First-principles data

[DFT-LDA] w-Al₀.₆₇Sc₀.₃₃N:B with B at 16.7% of cation sites, (0001)-oriented film at +2% biaxial strain, single Al₂₄Sc₁₆B₈N₄₈ special quasirandom structure (remark: the same calculation in r2SCAN+rVV10 missed its lab check): kt² = 27.2 %
[harmonic transition-state theory on optB88-vdW//rev-vdW-DF2] reaction TiI4* + Si* → TiI3* + SiI* on Si-terminated C54-TiSi2(111) (remark: the same calculation in rev-vdW-DF2 missed its lab check on barriers; the surface itself rearranges): log10 of the forward rate constant in s⁻¹ at 200 °C, per site at unit coverages = 9.7, log10 of the forward rate constant in s⁻¹ at 300 °C, per site at unit coverages = 10.2, log10 of the forward rate constant in s⁻¹ at 400 °C, per site at unit coverages = 10.5
[HSE06 (partly with r²SCAN force constants) + T-matrix and Boltzmann transport] zinc-blende BP (F-43m), Al on B's site, neutral (remark: the same calculation in r2SCAN missed its lab check): phononic thermal conductivity at 300 K with 1 × 10¹⁷ defects per cubic centimeter = 533 W/(m·K), κph (T = 300 K, n_def = 1 × 10¹⁸ cm⁻³) = 514 W/(m·K), κ_lat(300 K) at a defect concentration of 1×10¹⁹ cm⁻³ = 420 W/(m·K), lattice thermal conductivity (LTC) with 1 × 10^20 defects/cm^3 at T = 300 K = 242 W/(m·K), phonon thermal conductivity at 300 K and a defect density of 1 × 10²¹ cm⁻³ = 100 W/(m·K)
[transition-state theory on HSE06-D3(BJ)//r²SCAN+rVV10] amorphous Al₂O₃ with 7.2×10¹⁴ OH/cm², reaction [C5H7O2]* + Mo(C6H6)2 → [C5H7O2]Mo(C6H6)* + C6H6 at a full inhibitor layer of acetylacetone (enol) (bound by Hacac + OH* → C5H7O2* + H2O; 3.6 per nm²), less one molecule per cell,, 1.11 nm² supercell, gas pressure 10 Pa (remark: not checked against measurements; one patch of a glass that a learned potential made; the slab has a lower form; with estimated vibrations): kB T² d ln k_des/dT for the gaseous product at 250 °C = 0.36 eV, log10(k_des/s⁻¹) of the gaseous product at 250 °C = 12.0
[r²SCAN] amorphous InGaZnO4 (cooled at 3 K/ps), Ga atom (bonded to 5 O; 3.82 Å from the defect) at an O vacancy holding two H (charge +2; as one H on metal and a hydroxyl; the missing O was bonded to 1 In, 1 Ga and 2 Zn; nearest metals Ga at 1.9 Å, Zn at 2.1 Å, Zn at 2.5 Å, In at 2.6 Å and Ga at 3.5 Å) (remark: not checked against measurements; a learned potential made the glass; includes a lasting rearrangement of the glass; without the cell's charged background, about 0.2 eV higher per unit of positive charge; with the core hole its sign may differ): initial-state gallium 1s core-electron binding energy minus its mean value in the film without defects = -0.33 eV, Ga 1s binding energy shift without final-state effects, relative to the same atom in the absence of the defect = 0.00 eV
[HSE] a-In-Ga-O (cation ratio In:Ga = 1:1), O vacancy (charge +1; the missing O was bonded to 1 In and 2 Ga; nearest metals Ga at 1.7 Å, Ga at 2.0 Å, In at 2.3 Å, In at 3.5 Å and In at 3.5 Å) (remark: not checked against measurements; a learned potential made the glass): energy relative to the average of the two neighboring charge states (positive if this form is never stable) = 1.04 eV
[B2GP-PLYP-D3(BJ)//ωB97X-D3(BJ)] electron-induced dipolar dissociation of gaseous ZrF(NH₂) into ZrF⁺ and NH₂⁻ (remark: not checked against measurements; a ground state's spin is unsure): thermochemical reaction threshold ΔE(0 K) = 10.35 eV
[ωB97M-V/SMD//B3LYP-D4] the aqueous cleavage of the Si-N bond of Si(NHSiH3)2F-NHSiH3 (a cluster model of silicon nitride) by water (helped by H2SO4), 3 further explicit waters, etchant at 1 mol/L, its parts already together, an alternative to the lowest path found, associative path (remark: this method missed its lab check; rough, as a constrained structure stands in for a saddle; ωB97M-V's Si-N barriers are far below those from measured etch rates): Gibbs free energy of activation ΔG‡ at 25 °C for the greatest climb from the reactants or any previously reached minimum = 74.9 kJ mol⁻¹
[ωB97X-D3(BJ)] gaseous TaF5(NHMe2)⁻, doublet, anion of: (dimethylamine)pentafluorotantalum: shortest distance from the central tantalum atom to a ligand fluorine atom = 1.937 Å, longest center-to-ligand Ta–F distance = 2.015 Å, Ta–N distance = 2.340 Å, smallest angle between two Ta–F bonds at the same Ta atom = 89 °, ∠(F–Ta–F)_max = 177 °, minimum F-Ta-N angle = 79 °
[ωB97X-D3(BJ)] formation of Rh(SiH₃)₂Cl(PF₃)₂ from RhCl(PF₃)₂ and Si₂H₆ by gas-phase oxidative addition (remark: the bond is only partly broken in the product): length of the broken Si–Si bond at the product geometry = 2.82 Å, product-state Si–Si bond order from Mayer analysis (bond broken in the reaction) = 0.20, newly formed Rh–Si bond distance in the product = 2.32 Å, Mayer bond order of the product's new rhodium–silicon bond = 0.91, Hirshfeld charge on Rh in the product = 0.06 e
[optB88-vdW//rev-vdW-DF2] O elimination from cyclo[CH(O)CHCHCHCHCH]* to give C₆H₆* and O* on the (101̄5) facet of Ru (remark: not checked against measurements): reaction energy with each species adsorbed separately = -1.39 eV
[PBEsol + Landauer transport] fluorite CoSi₂ Σ11 (113)[11̄0] symmetric tilt boundary with Ag replacing Co, 2.13 solutes per nm² of boundary (remark: the same calculation in r2SCAN missed its lab check on pure metals' clean boundaries; may not be converged): segregation-induced change in GB specific resistance = 0.47 fΩ m², AR = 2.34 fΩ m², mean electron reflection probability = 65.5 %, area-normalized Landauer conductance = 0.2794 ×10¹⁵ S/m²
[BEEF-vdW on rev-vdW-DF2 geometries] (0001) face of bare cobalt, ordered monolayer of the thiol C11H24OS (R-SH → RS* + ½ H2, R = 11-hydroxyundecyl) (remark: this kind of calculation missed its lab check): packing density with the lowest energy per molecule among 3.81, 4.76 and 5.44 = 3.81 molecules/nm²
[GGA-PBEsol] a-SiO₂ surface at a coverage of 4.1 OH/nm², band of the Si-O stretch of OH bonded to Si (mixed with the motion of the slab's own bonds; bend of OH bonded to Si; the higher in wavenumber of 2 such; one mode per cell) at the reacting site after the step O-H* + O-SiH3* → (O)2SiH2* + H2 (earlier: SiH3(NiPr2) binds at O-H and loses NiPr2 as HNiPr2), slab model with a cell area of 1.5 nm² (remark: not checked against measurements; one small patch, and a learned potential made the glass; the product may have lower forms): infrared intensity per cell for polarization perpendicular to the surface = 1.2 km/mol
[DD-PBE0 + transition-state theory with r²SCAN prefactors] interstitial H in a non-crystalline In-Ga-Zn mixed oxide (In:Ga:Zn = 2:2:1 by moles of metal), 168-atom cell, configuration 3 (remark: a learned potential made the glass; the activation energy is too high, to judge by measurements): activation energy Ea for diffusion of the defect with charge +1 between 100 and 400 °C = 1.23 eV, Arrhenius pre-exponential of the diffusivity as log10(D0 in cm²/s), q = +1, T = 100–400 °C = -1.8
[r²SCAN] a-In–Ga–Zn–O with cation ratio In:Ga:Zn = 5:1:3, O atom (bonded to 2 In and 2 Zn at 1.93 to 2.51 Å), melt-quench model no. 2, without defects (remark: such values missed their lab check; a learned potential made the glass): ¹⁷O quadrupolar coupling constant C_Q = 2.67 MHz, asymmetry parameter of the nuclear quadrupole interaction = 0.47